Calculated properties

formula & space group & case & functional & remark & energy relative to the P-3m1 ordering with 33% unlike pairs [meV/atom] \\
\hline
BaCa$_{2}$F$_{6}$ & No. 164 & P3m1 order with 33% unlike pairs & DFT-PBE & doubtful: it includes the strain energy of another functional's geometry & 0.359 \\
K$_{2}$NaCl$_{3}$ & No. 156 & P3m1 order with 33% unlike pairs & PBE+D3 & doubtful: it includes the strain energy of another functional's geometry & 0.057 \\
Sn3STe2 & P-3m1 & P-3m1 order with 17% unlike pairs & DFT-r2SCAN & doubtful: it includes the strain energy of another functional's geometry & 0.424 \\
Au$_{2}$In$_{6}$Sn & No. 164 & P3m1 order with 17% unlike pairs & DFT-PBEsol & - & -3.680 \\